Simulation summary

When Cd at the Tl position in F<sub>6</sub>PTl (space group R-3m, no. 166) ((0001) biaxial strain ε<sub>∥</sub> = -1% (ordered-cell indexing), 1 of 4 sublattice sites) is calculated with PET-OMat-S (machine-learned potential), the substitution energy is 2.11 eV. When Cl at the S position (site 1 of 3) in GeS<sub>3</sub>SeSn (space group P1, no. 1) (site fraction 1/18) is calculated with PET-OMat-S (machine-learned potential), the substitution energy is -0.37 eV. When Sn at the Ti position in NTi (site fraction 1/16) is calculated with GGA-PBEsol (remark: doubtful: it includes the strain energy of another functional's geometry), the substitution energy is 6.59 eV. We ran GGA-PBE on In substituting for Co in CoCl2 (space group I-42d) (1 in 10) and found that its substitution energy is -0.53 eV.